1. bcc Fe (Im-3m), neutral H at an interstitial site (H(i)), 32-atom supercell: PBEsol (remark: doubtful) largest spin moment on one atom 2.171 μB
2. Mg2PbO4 (Fd-3m): SevenNet-l3i5 (machine-learned potential) shear modulus (Hill average) 45.21 GPa, Young's modulus (Hill average) 119.0 GPa, elastic constant C11 139.0 GPa, elastic constant C12 92.25 GPa, elastic constant C44 70.16 GPa, Poisson's ratio (Hill average) 0.316
3. YHo3N4 (Pm-3m): PBEsol volume 14.0 Å³ per atom
4. WMoSi4 (Cmmm), neutral Si antisite on the Mo site (SiMo), 48-atom supercell: r²SCAN density of states within about 0.4 eV of the Fermi level 0.235 states/eV per atom
5. InGaAsBi (R3m): PBE lowest optical phonon at the zone centre (negative if imaginary) 34.79 cm⁻¹
6. lautite (CuAsS), Sb substitutional on As (SbAs), sublattice concentration 1/8: PET-OMat-S (machine-learned potential) substitution energy 0.13 eV
7. In2Ga2As3P (Fmm2): PBEsol formation energy -0.24 eV per atom
8. In4NP2As (R3m), neutral P antisite on the N site (PN), 32-atom supercell, referenced to the pure elements: PW91 (remark: doubtful: it includes the strain energy of another functional's geometry) formation energy -1.20 eV
9. GeSi5N8 (I-4), neutral Si vacancy (site 1 of 2), 28-atom cell: PBEsol calculated widest gap near the Fermi level 2.897 eV, calculated gap between filled and empty levels 0.000 eV
10. β-SiC, neutral Si vacancy (VSi), 54-atom simulation cell, Si-rich chemical potentials: PBE formation energy 7.27 eV
11. zinc-blende CdSe (F-43m), (110) surface, 10.8 Å thin film: PBE+D3(BJ) electron affinity 4.34 eV [lab value: CdSe (P63mc): electron affinity = 4.95 eV (approximate value)]
12. TiSnS4 (P2/m), nanosheet, 2 layers thick: LDA work function 6.54 eV
13. InGaAs2 (P-4m2), neutral In vacancy (VIn) (site 2 of 2), 24-atom supercell, referenced to the pure elements: PBE (remark: doubtful: it includes the strain energy of another functional's geometry) formation energy 2.54 eV
14. AlB5N6 (R3), C substitutional on N (CN) (site 2 of 4), sublattice concentration 1/24: PBEsol net spin moment of the cell 1 μB, largest spin moment on one atom 0.294 μB
15. InP, thin film exposing the (110) face, ~12 Å thick, outermost P replaced by Sb: LDA mean distance to the nearest neighbour 2.540 Å, height between the outermost atoms 11.56 Å, distance from a replaced site to the nearest atom of the rest of the film 2.715 Å
16. AlNbN2 (R-3m): LDA calculated band gap 0.00 eV
17. GaAlN2 (Cm), neutral Ga-on-Al antisite (site 2 of 3), 36-atom cell: LDA calculated widest gap near the Fermi level 3.036 eV, calculated gap between filled and empty levels 3.036 eV
18. PbSiGe2 (P3m1), (11-20) surface, 6.3 Å thin film: PBE density of states within about 0.2 eV of the Fermi level 0.362 states/eV per atom
19. Ti2CO (R-3m), (11-20) surface, 7.5 Å thin film: LDA work function 3.42 eV
20. Sn2S3Te (Imm2), (110) surface, 10.9 Å thin film: revPBE+D3(BJ) calculated band gap 0.23 eV
21. TaNbN2 (P-6m2), (11-20) surface, 4.4 Å thin film: LDA density of states within about 0.2 eV of the Fermi level 0.900 states/eV per atom
22. c-Si, (111) surface, 12.6 Å layer with hydrogen surface passivation: rSCAN electron affinity 3.76 eV
23. Mg2BeCd2Te5 (Cm), S substituting for Te (site 3 of 5), 1 in 15: PBE substitution energy -0.84 eV
24. BiTeCl (P63mc), Sb substituting for Te, under +4.5% of biaxial strain in the (0001) plane (on the ordered crystal's own axes), 12.5% Sb: HSE06 (remark: doubtful) net spin moment of the cell 1 μB